Computed values

alpha-Al2O3, migration of the cobalt interstitial, path: the lowest for long-range travel within one plane, charge +1 / r2SCAN (remark: the supercell may bias an open shell's anisotropy; not checked against measurements) / lowest principal value of the migration dipole tensor, P_saddle − ⟨P_ground⟩ with the ground state averaged over its orientations (positive when it dilates the lattice): 2.3 eV / middle eigenvalue of ΔP = P_saddle − ⟨P_ground state⟩, with ⟨ ⟩ the average over orientations (positive for lattice expansion): 8.5 eV / maximum eigenvalue of the elastic dipole difference P_saddle − ⟨P_gs⟩, with ⟨ ⟩ the average over orientations (positive = expansive): 16.8 eV
zinc-blende InP (space group F-43m), vacancy-mediated gallium diffusion on the indium sublattice, path: the lowest for long-range travel, charge -3 / PBEsol (remark: the same calculation in r2SCAN missed its lab check) / lowest principal value of the migration dipole tensor, P_saddle − ⟨P_ground⟩ with the ground state averaged over its orientations (positive when it dilates the lattice): -3.3 eV / middle eigenvalue of ΔP = P_saddle − ⟨P_ground state⟩, with ⟨ ⟩ the average over orientations (positive for lattice expansion): -1.1 eV / maximum eigenvalue of the elastic dipole difference P_saddle − ⟨P_gs⟩, with ⟨ ⟩ the average over orientations (positive = expansive): 4.5 eV
wurtzite BeO, migration of the hydrogen interstitial, path: the lowest for long-range travel within one plane, charge -1 / PBEsol (remark: not checked against measurements) / lowest principal value of the migration dipole tensor, P_saddle − ⟨P_ground⟩ with the ground state averaged over its orientations (positive when it dilates the lattice): -0.1 eV / middle eigenvalue of ΔP = P_saddle − ⟨P_ground state⟩, with ⟨ ⟩ the average over orientations (positive for lattice expansion): 2.2 eV / maximum eigenvalue of the elastic dipole difference P_saddle − ⟨P_gs⟩, with ⟨ ⟩ the average over orientations (positive = expansive): 12.5 eV
hcp Co, vacancy-mediated titanium diffusion on the cobalt sublattice, path: the lowest for long-range travel / PBEsol (remark: a rival form or path lies close; the same calculation in RPBE missed its lab check) / lowest principal value of the migration dipole tensor, P_saddle − ⟨P_ground⟩ with the ground state averaged over its orientations (positive when it dilates the lattice): -2.6 eV / middle eigenvalue of ΔP = P_saddle − ⟨P_ground state⟩, with ⟨ ⟩ the average over orientations (positive for lattice expansion): 4.2 eV / maximum eigenvalue of the elastic dipole difference P_saddle − ⟨P_gs⟩, with ⟨ ⟩ the average over orientations (positive = expansive): 6.8 eV